{"formula": "K2NiSb2", "sg": "Cmmm", "xc": "DFT-r2SCAN", "largest site-resolved magnetic moment [Bohr magnetons]": 0.31, "μ_0M_s [T]": 0.00, "magnitude of the spin polarization at the Fermi level [%]": 0.0, "E(lowest non-FM order) − E(FM) [meV per magnetic atom]": -10}
{"formula": "O3-NaTiO2", "sg": "R-3m", "xc": "r2SCAN+rVV10", "remark": "the magnetic order is undecided", "largest site-resolved magnetic moment [Bohr magnetons]": 0.66, "μ_0M_s [T]": 0.00, "magnitude of the spin polarization at the Fermi level [%]": 0.0, "E(lowest non-FM order) − E(FM) [meV per magnetic atom]": -2}
{"formula": "Co(OH)2", "sg": "P212121", "xc": "DFT-r2SCAN", "largest site-resolved magnetic moment [Bohr magnetons]": 2.40, "μ_0M_s [T]": 0.00, "E(lowest non-FM order) − E(FM) [meV per magnetic atom]": -40}
{"formula": "KNi3CrO8", "sg": "Cm", "xc": "DFT-r2SCAN", "largest site-resolved magnetic moment [Bohr magnetons]": 1.67, "μ_0M_s [T]": 0.27, "magnitude of the spin polarization at the Fermi level [%]": 100, "E(lowest non-FM order) − E(FM) [meV per magnetic atom]": 312}